Relaxed structures from a DFT study of the reaction RhH(CO)4* → Rh(CO)4* + H* on Rh(111) precovered with 6.0 CO per nm²

They can include metastable forms and reference structures, such as a clean host or a free molecule. Learned potentials proposed many of the starting structures, and made any amorphous part.

A slab (C6O6Rh64), relaxed in rev-vdW-DF2 with the first 32 atoms held:
76
Lattice="10.7803 0 0 -5.3901 9.336 0 0 0 25" pbc="T T F"
Rh 0 1.556 6
Rh 2.695 1.556 6
Rh 5.39 1.556 6
Rh 8.085 1.556 6
Rh -1.347 3.89 6
Rh 1.347 3.89 6
Rh 4.043 3.89 6
Rh 6.738 3.89 6
Rh -2.695 6.224 6
Rh 0 6.224 6
Rh 2.695 6.224 6
Rh 5.39 6.224 6
Rh -4.043 8.558 6
Rh -1.348 8.558 6
Rh 1.348 8.558 6
Rh 4.043 8.558 6
Rh 1.347 0.778 8.2
Rh 4.043 0.778 8.2
Rh 6.738 0.778 8.2
Rh 9.433 0.778 8.2
Rh 0 3.112 8.2
Rh 2.695 3.112 8.2
Rh 5.39 3.112 8.2
Rh 8.085 3.112 8.2
Rh -1.347 5.446 8.2
Rh 1.347 5.446 8.2
Rh 4.043 5.446 8.2
Rh 6.738 5.446 8.2
Rh -2.695 7.78 8.2
Rh 0 7.78 8.2
Rh 2.695 7.78 8.2
Rh 5.39 7.78 8.2
Rh 4.039 2.329 10.345
Rh 1.346 7.007 10.345
Rh 5.396 0.001 10.369
Rh 10.768 0.001 10.37
Rh 1.33 2.329 10.353
Rh 6.744 2.326 10.363
Rh 9.43 2.332 10.366
Rh -2.695 4.666 10.382
Rh -0.012 4.667 10.368
Rh 2.69 4.673 10.359
Rh 5.399 4.673 10.365
Rh -4.043 7.006 10.365
Rh -1.356 6.999 10.363
Rh 4.034 7.012 10.353
Rh -2.702 9.329 10.367
Rh 2.705 9.335 10.397
Rh 1.395 3.888 12.522
Rh 4.007 3.875 12.519
Rh 2.671 6.215 12.507
Rh -0.013 1.568 12.576
Rh 2.685 1.591 12.584
Rh 5.392 1.591 12.591
Rh 6.661 3.907 12.59
Rh 0.002 6.235 12.576
Rh 5.373 6.226 12.592
Rh 1.325 8.546 12.594
Rh -4.058 8.576 12.59
Rh -1.359 8.559 12.586
Rh 8.067 1.574 12.654
Rh -1.323 3.89 12.67
Rh -2.699 6.19 12.705
Rh 4.054 8.515 12.68
C 2.704 0.014 13.955
C 6.67 0.788 14.019
C -1.328 2.353 14.049
C 6.609 5.438 14.034
C -1.205 5.484 14.071
C 4.181 8.284 14.514
O 2.687 0.02 15.14
O 6.601 0.717 15.196
O -1.232 2.264 15.223
O 6.536 5.385 15.212
O -1.129 5.542 15.246
O 4.252 8.16 15.655
